First-principles data

| Compound | Space group | Case | Method | Result |
|---|---|---|---|---|
| inverse perovskite La₃InN | - | neutral lanthanum vacancy (V_La), supercell of 40 atoms | LDA | density of states within about 0.4 eV of the Fermi level 0.588 states/eV per atom |
| Co₃Ni₃In₂ | Fmmm, #69 | - | MS0 | density of states within about 0.4 eV of the Fermi level 0.635 states/eV per atom; spin polarisation near the Fermi level -43.50 %; largest spin moment on one atom 1.840 μB |